Calculated properties

[HSE06] InGa₆P₇ (space group I-4m2): theoretical bandgap energy = 2.2 eV
[PBEsol] SrLu₂HfO₆ (space group R-3), (0001) biaxial strain, ε = -2%: theoretical bandgap energy = 4.2 eV
[rev-vdW-DF2] low quartz (SiO₂): theoretical bandgap energy = 6.2 eV [lab value: band gap = 9.0 eV (quartz, approximate)]
[evGW0@PBEsol] Pb5ZnSe6 (space group C2/m), +3% uniaxial strain along [001]: theoretical bandgap energy = 0.8 eV